Relaxed structures from a DFT study of Cu on Ge's site at the perfect screw dislocation in Ge (Fd-3m)

They can include metastable forms and reference structures, such as a clean host or a free molecule. Learned potentials proposed many of the starting structures, and made any amorphous part.

The defect in the dipole's cell (CuGe575, charge +1), relaxed in r2SCAN:
576
Lattice="21.2816 -19.7002 2.0054 20.7081 19.7002 -2.014 0 0 16.0607" pbc="T T T"
Ge 30.176 10.248 -0.995
Ge 27.841 9.478 -0.765
Ge 13.863 6.904 -0.667
Ge 13.867 9.366 -0.734
Ge 25.526 6.195 -0.561
Ge 16.186 10.203 -0.589
Ge 23.175 10.285 -0.567
Ge 25.485 13.589 -0.603
Ge 18.555 6.138 -0.495
Ge 20.87 6.981 -0.482
Ge 20.857 9.443 -0.525
Ge 16.181 12.665 -0.548
Ge 23.164 12.748 -0.512
Ge 18.495 13.506 -0.471
Ge 18.589 3.679 -0.348
Ge 18.464 15.966 -0.324
Ge 20.772 16.824 -0.307
Ge 14.191 -0.473 0.045
Ge 16.449 0.379 -0.037
Ge 40.792 0.399 0.02
Ge 20.711 19.279 -0.044
Ge 5.833 0.47 0.087
Ge 30.076 0.527 0.303
Ge 25.729 -3.665 0.369
Ge 14.117 -2.939 0.374
Ge 5.711 2.92 0.373
Ge 36.068 3.616 0.415
Ge 28.035 -2.816 0.498
Ge 33.756 2.743 0.545
Ge 8.043 3.671 0.626
Ge 11.836 -3.875 0.67
Ge 8.043 6.151 0.725
Ge 11.828 -6.296 0.753
Ge 30.444 -7.001 0.851
Ge 31.358 6.961 0.892
Ge 10.357 9.421 0.993
Ge 31.362 9.426 0.962
Ge 9.473 -6.989 1.09
Ge 10.357 6.952 1.081
Ge 32.77 -6.234 1.185
Ge 29.007 6.262 1.226
Ge 12.691 10.196 1.231
Ge 29.003 3.835 1.309
Ge 26.678 10.288 1.291
Ge 32.583 -3.806 1.432
Ge 7.059 -2.777 1.442
Ge 12.751 2.799 1.396
Ge 15.05 6.108 1.388
Ge 17.36 9.402 1.436
Ge 24.351 9.472 1.423
Ge 26.673 12.758 1.352
Ge 15.005 13.484 1.446
Ge 15.07 3.644 1.544
Ge 22.045 6.168 1.533
Ge 17.37 6.941 1.486
Ge 24.361 7.011 1.458
Ge 19.677 10.243 1.481
Ge 19.664 12.703 1.53
Ge 21.977 13.546 1.52
Ge 4.743 -3.642 1.568
Ge 26.717 2.916 1.586
Ge 34.964 -2.972 1.657
Ge 10.752 -0.568 1.674
Ge 19.767 2.858 1.695
Ge 22.073 3.707 1.674
Ge 21.94 16.004 1.67
Ge 34.927 -0.518 1.941
Ge 26.651 0.455 1.912
Ge 17.545 -0.451 2.031
Ge 24.393 -0.398 1.986
Ge 2.286 0.441 1.993
Ge 12.969 0.37 1.96
Ge 19.848 0.403 1.978
Ge 37.261 0.353 2.018
Ge 6.968 -0.341 2.117
Ge 20.032 -16.843 2.288
Ge 22.339 -15.985 2.302
Ge 22.254 -3.696 2.294
Ge 17.601 -2.91 2.275
Ge 24.566 -2.844 2.334
Ge 22.321 -13.524 2.437
Ge 19.962 -6.998 2.436
Ge 22.277 -6.154 2.44
Ge 15.292 -3.754 2.383
Ge 37.241 2.808 2.376
Ge 4.544 3.746 2.386
Ge 17.656 -12.768 2.484
Ge 24.637 -12.68 2.508
Ge 17.651 -10.304 2.533
Ge 24.641 -10.215 2.537
Ge 19.969 -9.46 2.484
Ge 15.304 -6.213 2.526
Ge 29.439 -3.548 2.498
Ge 15.337 -13.613 2.581
Ge 26.973 -6.899 2.59
Ge 10.623 -2.894 2.617
Ge 12.988 -9.501 2.744
Ge 26.961 -9.363 2.669
Ge 12.99 -7.048 2.746
Ge 32.554 3.627 2.681
Ge 29.302 -6.038 2.764
Ge 9.198 3.007 2.758
Ge 32.553 6.101 2.821
Ge 30.168 0.538 2.966
Ge 9.099 0.598 3.045
Ge 30.178 10.262 3.026
Ge 33.971 -7.047 3.22
Ge 8.298 -6.132 3.169
Ge 30.215 2.967 3.23
Ge 11.547 6.115 3.158
Ge 8.312 -3.656 3.286
Ge 11.55 3.643 3.308
Ge 27.853 7.012 3.293
Ge 13.862 9.401 3.285
Ge 27.847 9.475 3.277
Cu 31.595 -2.895 3.379
Ge 13.87 6.932 3.355
Ge 16.187 10.215 3.427
Ge 23.171 10.277 3.446
Ge 25.48 13.577 3.399
Ge 18.548 6.131 3.517
Ge 25.529 6.199 3.462
Ge 20.864 6.975 3.529
Ge 20.853 9.437 3.486
Ge 16.177 12.676 3.464
Ge 23.161 12.739 3.499
Ge 18.491 13.516 3.546
Ge 36.261 -3.755 3.61
Ge 3.537 -2.837 3.635
Ge 16.265 2.82 3.609
Ge 25.552 3.739 3.59
Ge 38.574 -2.911 3.7
Ge 23.247 2.893 3.703
Ge 18.578 3.669 3.663
Ge 18.458 15.977 3.693
Ge 20.764 16.827 3.713
Ge 28.003 -0.342 3.851
Ge 38.526 -0.452 3.957
Ge 3.374 -0.391 3.99
Ge 21.019 -0.419 4.014
Ge 16.31 0.371 3.984
Ge 23.303 0.437 3.983
Ge 40.829 0.403 4
Ge 20.688 19.282 3.999
Ge 13.989 -0.487 4.094
Ge 33.872 0.311 4.074
Ge 5.633 0.46 4.068
Ge 23.52 -16.804 4.28
Ge 18.849 -16.036 4.33
Ge 18.776 -3.728 4.298
Ge 21.086 -2.875 4.27
Ge 18.796 -6.188 4.438
Ge 25.824 -3.637 4.38
Ge 14.113 -2.938 4.387
Ge 28.183 -2.785 4.449
Ge 5.71 2.926 4.39
Ge 36.05 3.623 4.446
Ge 18.83 -13.572 4.47
Ge 25.813 -13.494 4.517
Ge 21.148 -12.722 4.454
Ge 21.146 -10.259 4.493
Ge 23.466 -9.413 4.53
Ge 16.481 -7.028 4.52
Ge 23.467 -6.95 4.469
Ge 31.695 -0.739 4.47
Ge 14.169 -12.791 4.636
Ge 16.483 -9.49 4.557
Ge 25.791 -6.1 4.56
Ge 11.779 -3.688 4.646
Ge 33.727 2.766 4.606
Ge 28.134 -12.67 4.686
Ge 14.168 -10.333 4.702
Ge 28.14 -10.206 4.693
Ge 7.989 3.865 4.678
Ge 30.478 -6.924 4.835
Ge 11.783 -6.169 4.754
Ge 8.002 6.288 4.753
Ge 30.467 -9.402 4.937
Ge 31.364 6.945 4.895
Ge 31.36 9.414 4.97
Ge 10.362 9.452 4.998
Ge 9.467 -6.969 5.116
Ge 10.354 6.983 5.082
Ge 32.815 -6.16 5.165
Ge 32.893 -3.685 5.216
Ge 29.05 6.14 5.249
Ge 12.684 10.25 5.246
Ge 26.66 10.311 5.303
Ge 7.069 -2.817 5.422
Ge 12.762 2.759 5.443
Ge 29.061 3.656 5.356
Ge 15.049 6.092 5.399
Ge 17.361 9.4 5.448
Ge 24.344 9.471 5.439
Ge 26.655 12.769 5.37
Ge 22.037 6.172 5.547
Ge 17.369 6.935 5.501
Ge 24.352 7.01 5.473
Ge 19.679 10.241 5.495
Ge 19.669 12.704 5.541
Ge 15.011 13.493 5.467
Ge 21.985 13.549 5.532
Ge 4.749 -3.661 5.568
Ge 26.726 2.913 5.6
Ge 15.079 3.622 5.562
Ge 35.168 -2.918 5.659
Ge 9.066 0.553 5.688
Ge 19.759 2.859 5.705
Ge 22.066 3.712 5.684
Ge 21.952 16.011 5.68
Ge 26.86 0.463 5.884
Ge 17.542 -0.455 5.993
Ge 35.199 -0.454 5.957
Ge 6.851 -0.387 5.981
Ge 24.537 -0.389 5.992
Ge 19.825 0.403 5.962
Ge 37.449 0.395 6.029
Ge 12.85 0.324 6.124
Ge 2.282 0.437 6.061
Ge 20.045 -16.842 6.294
Ge 22.351 -15.992 6.311
Ge 22.284 -3.686 6.3
Ge 17.594 -2.911 6.279
Ge 24.61 -2.837 6.338
Ge 22.33 -13.53 6.448
Ge 15.287 -3.758 6.399
Ge 37.286 2.834 6.379
Ge 4.538 3.742 6.399
Ge 17.655 -12.762 6.503
Ge 24.644 -12.686 6.521
Ge 17.653 -10.298 6.55
Ge 19.973 -9.453 6.501
Ge 19.969 -6.991 6.453
Ge 15.303 -6.218 6.532
Ge 22.289 -6.146 6.456
Ge 15.334 -13.608 6.609
Ge 24.641 -10.226 6.551
Ge 26.968 -6.939 6.607
Ge 29.323 -3.643 6.632
Ge 9.197 2.879 6.624
Ge 12.982 -9.499 6.728
Ge 26.966 -9.406 6.68
Ge 12.981 -7.037 6.71
Ge 32.51 3.631 6.734
Ge 29.292 -6.114 6.791
Ge 10.622 -3.022 6.778
Ge 32.529 6.108 6.845
Ge 30.176 10.249 7.034
Ge 10.72 -0.61 7.06
Ge 31.735 -0.592 7.056
Ge 33.96 -6.972 7.25
Ge 8.277 -6.128 7.193
Ge 31.676 -3.012 7.221
Ge 11.525 6.116 7.159
Ge 8.27 -3.657 7.335
Ge 11.509 3.64 7.286
Ge 27.842 7.024 7.255
Ge 13.862 9.382 7.277
Ge 27.84 9.477 7.26
Ge 30.203 2.871 7.401
Ge 13.86 6.915 7.35
Ge 16.183 10.207 7.439
Ge 25.484 13.588 7.427
Ge 18.555 6.139 7.534
Ge 25.529 6.191 7.466
Ge 20.869 6.982 7.548
Ge 20.856 9.444 7.505
Ge 23.174 10.285 7.464
Ge 16.181 12.669 7.479
Ge 23.162 12.748 7.519
Ge 3.558 -2.841 7.641
Ge 16.284 2.825 7.633
Ge 25.548 3.732 7.605
Ge 18.496 13.51 7.559
Ge 36.306 -3.754 7.653
Ge 38.597 -2.902 7.743
Ge 23.239 2.89 7.706
Ge 18.589 3.679 7.681
Ge 18.482 15.969 7.716
Ge 20.783 16.824 7.73
Ge 33.875 0.33 7.928
Ge 23.295 0.431 7.945
Ge 3.513 -0.392 8.012
Ge 20.992 -0.42 7.998
Ge 27.869 -0.386 8.028
Ge 38.533 -0.449 8.025
Ge 16.449 0.378 7.99
Ge 40.812 0.41 8.046
Ge 20.715 19.28 7.988
Ge 14.19 -0.474 8.073
Ge 5.832 0.471 8.117
Ge 23.513 -16.804 8.306
Ge 18.878 -16.011 8.338
Ge 18.773 -3.723 8.303
Ge 21.085 -2.875 8.271
Ge 25.777 -3.658 8.416
Ge 14.116 -2.939 8.402
Ge 30.072 0.561 8.384
Ge 5.71 2.92 8.403
Ge 36.079 3.631 8.447
Ge 18.847 -13.556 8.481
Ge 25.81 -13.499 8.541
Ge 21.159 -12.714 8.464
Ge 21.151 -10.256 8.506
Ge 23.468 -9.415 8.543
Ge 16.472 -7.027 8.535
Ge 23.464 -6.956 8.487
Ge 18.789 -6.184 8.45
Ge 28.099 -2.817 8.547
Ge 16.477 -9.489 8.573
Ge 25.784 -6.12 8.575
Ge 33.769 2.763 8.583
Ge 14.152 -12.778 8.657
Ge 14.151 -10.308 8.714
Ge 28.129 -10.208 8.741
Ge 11.835 -3.874 8.698
Ge 8.043 3.671 8.655
Ge 28.123 -12.662 8.753
Ge 11.826 -6.296 8.782
Ge 8.042 6.15 8.754
Ge 30.467 -6.963 8.874
Ge 31.356 6.969 8.921
Ge 30.463 -9.432 8.963
Ge 10.356 9.419 9.022
Ge 31.362 9.431 8.99
Ge 9.472 -6.988 9.119
Ge 10.357 6.951 9.108
Ge 32.783 -6.168 9.244
Ge 28.993 3.861 9.341
Ge 29.001 6.28 9.255
Ge 12.694 10.185 9.253
Ge 26.679 10.287 9.319
Ge 32.786 -3.695 9.369
Ge 12.749 2.8 9.423
Ge 15.047 6.11 9.408
Ge 26.673 12.757 9.381
Ge 7.055 -2.778 9.474
Ge 17.367 6.941 9.514
Ge 24.362 7.009 9.485
Ge 17.357 9.403 9.465
Ge 24.351 9.47 9.452
Ge 19.674 10.243 9.512
Ge 15.007 13.479 9.478
Ge 4.739 -3.643 9.6
Ge 35.11 -2.937 9.65
Ge 26.716 2.919 9.619
Ge 15.068 3.644 9.568
Ge 22.045 6.167 9.562
Ge 19.661 12.704 9.562
Ge 21.975 13.545 9.552
Ge 10.751 -0.569 9.704
Ge 19.766 2.857 9.723
Ge 22.073 3.705 9.701
Ge 21.937 16.003 9.711
Ge 26.64 0.454 9.938
Ge 34.998 -0.486 9.953
Ge 24.383 -0.396 10.016
Ge 2.288 0.439 10.025
Ge 12.969 0.369 9.987
Ge 19.848 0.401 10.003
Ge 37.31 0.376 10.042
Ge 17.545 -0.451 10.057
Ge 6.965 -0.343 10.148
Ge 20.042 -16.835 10.315
Ge 22.346 -15.981 10.331
Ge 22.249 -3.697 10.317
Ge 17.602 -2.91 10.299
Ge 15.293 -3.753 10.409
Ge 24.554 -2.843 10.354
Ge 37.261 2.826 10.403
Ge 4.541 3.739 10.417
Ge 22.323 -13.523 10.466
Ge 17.661 -12.761 10.514
Ge 24.637 -12.683 10.537
Ge 19.971 -9.457 10.514
Ge 19.962 -6.997 10.465
Ge 22.277 -6.154 10.468
Ge 15.343 -13.602 10.613
Ge 17.653 -10.299 10.563
Ge 24.637 -10.222 10.567
Ge 26.961 -6.919 10.632
Ge 15.304 -6.212 10.555
Ge 10.623 -2.895 10.646
Ge 26.954 -9.378 10.703
Ge 29.317 -3.65 10.692
Ge 32.554 3.642 10.713
Ge 12.989 -9.498 10.773
Ge 12.991 -7.046 10.775
Ge 29.298 -6.124 10.822
Ge 9.195 3.004 10.788
Ge 32.549 6.111 10.85
Ge 30.093 0.604 11.006
Ge 9.097 0.595 11.076
Ge 30.178 10.264 11.056
Ge 33.981 -7.063 11.247
Ge 8.298 -6.133 11.198
Ge 11.545 6.11 11.187
Ge 8.311 -3.657 11.316
Ge 30.201 3.013 11.268
Ge 11.548 3.638 11.337
Ge 27.849 7.02 11.326
Ge 13.863 9.383 11.31
Ge 27.846 9.48 11.309
Ge 31.621 -2.894 11.392
Ge 13.87 6.919 11.38
Ge 25.481 13.575 11.43
Ge 18.546 6.13 11.545
Ge 25.527 6.201 11.492
Ge 20.852 9.435 11.516
Ge 16.182 10.209 11.46
Ge 23.171 10.275 11.476
Ge 16.173 12.672 11.5
Ge 23.161 12.737 11.529
Ge 16.263 2.821 11.637
Ge 25.546 3.743 11.62
Ge 20.863 6.973 11.558
Ge 18.485 13.514 11.581
Ge 36.277 -3.763 11.65
Ge 38.582 -2.914 11.743
Ge 3.534 -2.839 11.673
Ge 23.242 2.894 11.732
Ge 18.577 3.667 11.691
Ge 18.437 15.973 11.745
Ge 20.75 16.824 11.757
Ge 27.962 -0.34 11.898
Ge 38.536 -0.455 11.993
Ge 3.37 -0.395 12.024
Ge 21.009 -0.419 12.042
Ge 16.31 0.371 12.013
Ge 23.291 0.44 12.013
Ge 40.834 0.402 12.035
Ge 20.682 19.278 12.037
Ge 13.989 -0.487 12.123
Ge 33.962 0.366 12.078
Ge 5.63 0.455 12.101
Ge 23.519 -16.807 12.311
Ge 18.769 -3.728 12.324
Ge 21.073 -2.875 12.293
Ge 18.864 -16.026 12.359
Ge 25.744 -3.643 12.426
Ge 14.115 -2.938 12.416
Ge 31.748 -0.58 12.362
Ge 5.706 2.919 12.421
Ge 18.836 -13.564 12.5
Ge 25.806 -13.504 12.548
Ge 21.152 -12.719 12.484
Ge 21.144 -10.258 12.523
Ge 16.48 -7.027 12.55
Ge 23.457 -6.954 12.502
Ge 18.794 -6.188 12.467
Ge 28.057 -2.781 12.535
Ge 36.069 3.643 12.474
Ge 16.483 -9.488 12.588
Ge 23.462 -9.417 12.56
Ge 25.775 -6.11 12.594
Ge 33.752 2.797 12.626
Ge 14.17 -12.786 12.668
Ge 28.126 -12.689 12.717
Ge 14.168 -10.329 12.732
Ge 28.127 -10.232 12.727
Ge 11.78 -3.688 12.675
Ge 7.986 3.855 12.71
Ge 11.784 -6.169 12.783
Ge 7.995 6.274 12.785
Ge 30.46 -6.99 12.9
Ge 31.361 6.949 12.927
Ge 30.454 -9.451 12.979
Ge 10.357 9.419 13.039
Ge 31.359 9.417 13.001
Ge 9.467 -6.968 13.146
Ge 10.35 6.96 13.118
Ge 32.815 -6.309 13.235
Ge 32.817 -3.892 13.34
Ge 29.044 6.153 13.286
Ge 12.689 10.186 13.292
Ge 26.661 10.311 13.337
Ge 29.051 3.675 13.396
Ge 15.048 6.09 13.432
Ge 26.656 12.769 13.402
Ge 7.071 -2.82 13.454
Ge 12.762 2.758 13.474
Ge 17.369 6.932 13.531
Ge 24.351 7.01 13.504
Ge 17.36 9.396 13.48
Ge 24.344 9.471 13.47
Ge 19.679 10.239 13.525
Ge 14.996 13.477 13.506
Ge 4.752 -3.663 13.6
Ge 26.717 2.925 13.633
Ge 15.078 3.62 13.594
Ge 22.036 6.172 13.577
Ge 19.669 12.701 13.573
Ge 21.985 13.548 13.562
Ge 35.091 -2.949 13.657
Ge 9.066 0.549 13.72
Ge 19.757 2.859 13.735
Ge 22.063 3.712 13.715
Ge 21.953 16.009 13.713
Ge 26.831 0.478 13.925
Ge 17.539 -0.454 14.025
Ge 35.175 -0.485 13.993
Ge 6.851 -0.391 14.013
Ge 24.514 -0.385 14.024
Ge 19.823 0.403 13.994
Ge 2.276 0.433 14.096
Ge 37.432 0.37 14.06
Ge 12.851 0.322 14.155
Ge 20.045 -16.844 14.326
Ge 22.35 -15.995 14.343
Ge 22.245 -3.688 14.334
Ge 17.593 -2.91 14.31
Ge 15.287 -3.757 14.43
Ge 24.551 -2.834 14.374
Ge 37.275 2.817 14.409
Ge 4.534 3.735 14.431
Ge 22.326 -13.534 14.479
Ge 17.661 -12.755 14.533
Ge 19.972 -9.453 14.532
Ge 19.963 -6.992 14.484
Ge 22.279 -6.148 14.486
Ge 15.343 -13.596 14.639
Ge 24.64 -12.694 14.552
Ge 17.655 -10.294 14.581
Ge 24.632 -10.235 14.581
Ge 26.95 -6.955 14.638
Ge 15.304 -6.217 14.563
Ge 26.955 -9.42 14.712
Ge 12.981 -7.036 14.741
Ge 29.257 -3.66 14.659
Ge 9.197 2.874 14.657
Ge 12.982 -9.497 14.759
Ge 29.27 -6.136 14.833
Ge 10.626 -3.024 14.809
Ge 32.513 3.63 14.758
Ge 32.529 6.107 14.874
Ge 31.72 -0.662 15.006
Ge 10.721 -0.613 15.091
Ge 8.278 -6.129 15.225
Ge 11.526 6.108 15.196
Ge 33.973 -7.066 15.293
Ge 31.606 -3.08 15.283
Ge 11.509 3.634 15.321
Ge 27.842 7.024 15.294
Ge 8.273 -3.658 15.366
Ge 30.206 2.856 15.418
Ge 25.543 3.737 15.64
Ge 36.199 -3.769 15.691
Ge 3.559 -2.841 15.671
Ge 16.283 2.826 15.667
Ge 23.235 2.893 15.739
Ge 38.526 -2.917 15.787
Ge 33.836 0.299 15.948
Ge 3.514 -0.393 16.044
Ge 20.988 -0.419 16.033
Ge 27.851 -0.387 16.045
Ge 23.289 0.435 15.984
Ge 38.504 -0.462 16.067
Ge 23.508 -16.809 16.339
Ge 18.765 -3.723 16.34
Ge 21.073 -2.874 16.312
Ge 18.87 -16.023 16.369
Ge 18.842 -13.565 16.513
Ge 21.155 -12.721 16.495
Ge 21.146 -10.261 16.537
Ge 23.453 -6.962 16.516
Ge 18.787 -6.184 16.483
Ge 25.803 -13.508 16.573
Ge 16.477 -9.489 16.604
Ge 23.463 -9.42 16.574
Ge 16.47 -7.027 16.567
Ge 25.771 -6.123 16.601
Ge 14.152 -12.778 16.687
Ge 14.15 -10.308 16.745
Ge 28.114 -12.676 16.785
Ge 28.116 -10.226 16.771
Ge 30.448 -9.459 16.995
